Computed values

amorphous SiO2 with 4.1 OH per nm², etch step (*O)2Si(OH)2 + H3PO4(g) → (*O)Si(OH)2(OPO(OH)2) + *OH (H3PO4 breaking the Si-O back bond; once the site has reacted with 1 H2O), at the Si that starts bonded to O at 1.61, O at 1.63, O at 1.63 and O at 1.63 Å, whose 1.63 Å bond breaks, 1.45 nm² cell by r2SCAN+rVV10 (remark: one patch of a glass that a learned potential made; one site of one small amorphous model; the surface is metastable, as it has a lower form) => newly formed Si–O bond distance in the product state 1.63 angstrom, newly formed O–H bond distance in the product state 1.02 angstrom